DFT results

Q: What does PBEsol give for BaHfSb2O8 [C2/m] (-0.75% biaxial strain in the (001) plane)?
A: The calculated bandgap energy is 2.37 eV.

Q: What does PET-OMAD-S (machine-learned potential) give for Ta2Mo5 [C2/m]?
A: The softest optical mode frequency at q = 0 (negative if unstable) is 107.3 cm-1.

Q: What does PBEsol give for CdZn3SnO6 [R3m, #160]?
A: The softest optical mode frequency at q = 0 (negative if unstable) is 43.21 cm-1.

Q: What does PBEsol give for Cs2ZnClI3 [Immm, #71]?
A: The volume per atom is 39.1 Å³/atom.

Task: estimate the rVV10 result for C2H2N2S2 [Pbca, #61] (under 4.5 GPa) (remark: doubtful: the cells may differ in a second way, such as a distortion that only some of them made, so their differences needn't come from the stated change).
Answer: calculated bandgap energy 2.49 eV

Q: What does HSE06 give for La2Rh4FeBi3 [P-4m2, #115] (remark: not the ground state)?
A: The magnetization M is 0.27 μB/atom.

Q: What does r2SCAN give for MnSiN2 [P63/mmc, #194] (lattice parameters set to MnCN2 values) (remark: doubtful)?
A: The spin polarisation of the electronic states near the Fermi level is 28.50 %.

Q: What does r2SCAN give for TaVAl6 [Cmmm, #65] (+2% equibiaxial strain in (010))?
A: The volume per atom is 15.6 Å³/atom.

Task: estimate the r2SCAN result for Pd3In2Sn3 [R-3m, #166].
Answer: electronic density of states near the Fermi level (within about 0.2 eV) 0.342 states/eV per atom

Task: estimate the PBEsol result for CsK2MnS4 [I-42m, #121].
Answer: magnetization M 0.25 μB/atom

Q: What does LDA give for SrCd2As2 [P-3m1, #164] (uniaxially strained by -0.8% along [0001]) (remark: without LO-TO splitting)?
A: The highest optical phonon frequency at Γ is 182 cm-1.

Task: estimate the B3LYP result for Ba4AgAuO6 [Cmcm, #63] (under 20 GPa).
Answer: calculated bandgap energy 3.07 eV

Task: estimate the r2SCAN result for IrNiAg3Ru2 [Cm].
Answer: mean first-shell distance at the Ru site 2.746 Å

Task: estimate the HSE06 result for Ba2UNiO6 [Fm-3m, #225].
Answer: volume per atom 14.5 Å³/atom

Q: What does r2SCAN+D3(BJ) give for C4H3Cl2NS [P21/c] (at 6 GPa)?
A: The softest optical mode frequency at q = 0 (negative if unstable) is 28.78 cm-1.

Task: estimate the HSE06 result for Ir2BC3 [Fmm2, #42].
Answer: Debye temperature from elastic constants 677.8 K